formula & case & functional & remark & mixing enthalpy ΔH$_{mix}$ with respect to WS$_2$ and MoS$_2$ in the same 2D structure [meV per atom] \\
\hline
MoWS4 & sheet & DFT-PBE & doubtful: the cell and its end members may not have kept one structure & -2.402 \\